P-4m2 phase of Si3Ge with sulfur substituted for 2.08% of its silicon atoms (7.5×10²⁰ dopants per cm³), ordered alloy, periodic array of neutral dopants, site beside 2 Si and 2 Ge, at the undoped r2SCAN lattice, a competing form, moved to the site beside 4 Si, site symmetry -42m by r²SCAN (remark: not checked against measurements) -> energy relative to the favored configuration with site symmetry mm2 0.28 eV, interatomic distance from S averaged over its first nearest neighbors (1NN) 2.463 Å, S displacement from the substitutional site 0.00 Å
amorphous 5:1:3 indium-gallium-zinc oxide, In atom (neighbours O at 2.05, 2.13, 2.15, 2.17 and 2.38 Å; nearest metal Zn at 2.79 Å; 3.98 Å from the defect) at interstitial H (charge +1; as a hydroxyl; nearest metals Zn at 2.4 Å, Zn at 2.5 Å, Zn at 2.5 Å, In at 2.6 Å and In at 2.7 Å) by HSE06 on r2SCAN geometries (remark: such values missed their lab check, which had only other elements; a learned potential made the glass; the structure isn't a minimum in HSE06; includes a lasting rearrangement of the glass) -> indium-115 quadrupolar coupling C_Q -275 MHz, electric-field-gradient (EFG) asymmetry η 0.72
Ge4Se3S (No. 2), molybdenum incorporated on the germanium sublattice, ordered alloy, Wyckoff position 2i with 1 S and 2 Se neighbors at an average distance of 2.53 Å by r2SCAN+rVV10 with HSE06 band edges (remark: a charge may not be stable) -> lowest stable charge state q -2 e
4H-SiC (No. 186), oxygen-beryllium pair (O_i–Be_Si), ground-state configuration in each charge state by HSEsol (remark: not checked against measurements) -> lowest principal value of the force dipole tensor at defect charge q = -2, Fermi level at the top of the valence band (positive when it dilates the crystal) 0.5 eV, middle eigenvalue of the elastic dipole tensor, charge state -2, EF at the valence band maximum (positive for lattice expansion) 5.4 eV, P_max(q = -2, EF = E_VBM), largest eigenvalue of the elastic dipole tensor (positive = expansion) 27.2 eV
Si2N2O (Cmc21), F on O's site next to N on O's site, charge +1, spin 1/2, about Cs symmetry, nucleus: Si with 1 O at 1.62 Å and 3 N at 1.71 to 1.74 Å, 4.18 Å from the atom with the most spin, mean of 2 alike by PBEsol on HSE06 geometries (remark: the isotropic part lacks core polarization) -> ²⁹Si isotropic hyperfine coupling constant -3.75 MHz, ²⁹Si dipolar hyperfine coupling T (A∥ = a_iso + 2T) -0.56 MHz
TiN(001)/amorphous SiO2/TiN(001) with an excess of 1.7 O atoms nm⁻², O atom (bonded to 2 Si at 1.68 to 1.71 Å and 1 Ti at 2.54 Å; 2.3 Å from the defect's centre; 2.3 Å into the amorphous SiO2 from the electrode's outer plane) at an O vacancy (2.0 Å into the amorphous SiO2 from the electrode's outer plane) in a stack by r2SCAN ΔSCF (remark: atoms' shifts narrowly missed their lab check; one small model of the interface; the shift's zero is unsure by a few tenths of an eV) -> O 1s CLS vs. the mean BE 3–5.5 Å from the metal in defect-free a-SiO2 -0.21 eV
W-substituted rutile GeO2 (P42/mnm) ([W] = 7.5×10²⁰ cm⁻³, 2.08% of Ge sites), periodic array of neutral dopants, at the undoped r2SCAN lattice, site symmetry mmm by r²SCAN (remark: not checked against measurements; another form is close in energy, and other methods may prefer it; dopant states pin the Fermi level, so the carrier count is an estimate) -> shift of the Fermi level relative to the conduction band edge due to spin-orbit coupling (rigid-band undoped host, same electron count) 0.000 eV
N on Si's site with added H near the interface of pseudomorphic Si0.75Ge0.25 on Si(001), 0.3 Å deep in Si0.75Ge0.25, measured from interface 1 by r²SCAN (remark: one site in one model; the passivant doesn't stay bonded at the defect; not checked against measurements) -> H dissociation energy to an interstitial site 8.3 Å into Si0.75Ge0.25, EF at EV of Si0.75Ge0.25 (positive if bound) 1.58 eV, H binding energy, interstitial reference 8.3 Å into the Si0.75Ge0.25 (positive = bound), EF at the Si0.75Ge0.25 midgap 1.80 eV, dissociation energy to interstitial H 8.3 Å inside the Si0.75Ge0.25, Fermi level at the bottom of the Si0.75Ge0.25 conduction band 1.29 eV